Calculated properties

## 4H-SiC, Li(C) center, 4H crystal, defect of charge +3, Li shifted off the k-type C site as in a vacancy-interstitial complex, carrier-phonon scattering omitted, orientation-averaged
PBEsol (partly with r2SCAN force constants) + T-matrix and Boltzmann transport results
remark: the same calculation in r2SCAN missed its lab check on dopants that give free carriers; the defect's scattering is probably a little low; from a small supercell, whose images affect the defect strongly
defect concentration for a 10% reduction in lattice thermal conductivity at 300 K: 2.1e+18 per cm³
defect concentration for a 50% reduction in lattice thermal conductivity at 300 K: 4.1e+19 per cm³